DFT results

Br<sub>3</sub>ClMgRb<sub>2</sub> in Immm, (100) facet, 5.0 Å film by r2SCAN meta-GGA -> surface energy 0.2 J m-2
Ag<sub>2</sub>Cr<sub>2</sub>NiSe<sub>6</sub> in C2/m, neutral antisite Ag on the Cr sublattice (Ag<sub>Cr</sub>), 33-atom cell by optB88-vdW -> N(E) within ~0.4 eV of E<sub>F</sub> 0.418 states/eV per atom, degree of spin polarisation around E<sub>F</sub> 6.41 %, net spin magnetic moment per cell 2.688 μB, largest local magnetic moment (spin contribution) 2.857 μB
AuCuInPt in I-4m2, (100) facet, 4.0 Å film by r2SCAN+SOC (remark: doubtful) -> N(E) within ~0.2 eV of E<sub>F</sub> 0.363 states/eV per atom
Mo<sub>5</sub>Ta<sub>3</sub> in I4mm by DFT (PBEsol) -> elastic stiffness constant C<sub>33</sub> 414.5 GPa, elastic stiffness constant C<sub>44</sub> 91.54 GPa, Poisson's ratio (Voigt–Reuss–Hill average) 0.320, longitudinal wave velocity of the polycrystalline aggregate 5.460 km s⁻¹, transverse elastic wave velocity in the polycrystal 2.810 km s⁻¹, Debye characteristic temperature from elastic data 371.1 K
HfZrGe2O8 in Pm, neutral O vacancy (site 6 of 8), 24-atom cell, from the pure elements by rev-vdW-DF2 (remark: doubtful: it includes the strain energy of another functional's geometry) -> formation enthalpy 4.6 eV
La4Y6PdPt3 in P1 by DFT (PBEsol) -> formation energy -0.7 eV atom⁻¹
Cl<sub>2</sub>Se<sub>12</sub>Y<sub>21</sub> in P1, close pair by r2SCAN meta-GGA -> shortest Cl–Cl distance 3.819 Å
Fr2TlAlF6 in Fm-3m, (110) surface, 12.9 Å film by HSE06 hybrid DFT -> ionization energy 7.6 eV
HNSr<sub>2</sub> in R-3m, (11-20) facet, 13.2 Å film by HSE06 hybrid DFT -> calculated energy gap 1.6 eV
Al<sub>3</sub>Cu<sub>8</sub>Ru in P3m1, neutral Al vacancy defect (Vac<sub>Al</sub>) (next to 5 Cu and 3 Ru), 48-atom cell, from the pure elements by HSE06 hybrid DFT (remark: doubtful: it includes the strain energy of another functional's geometry) -> formation enthalpy 2.4 eV
Fe5NiAl6 in Cmmm, (010) surface, 18.1 Å film by EAM (force field) -> surface energy 1.2 J m-2
thortveitite (O<sub>7</sub>Sc<sub>2</sub>Si<sub>2</sub>), Si-site Cr (Cr<sub>Si</sub>), 1 in 8 by DFT (PBEsol) (remark: doubtful: two programs disagree under PBEsol) -> largest local magnetic moment (spin contribution) 1.537 μB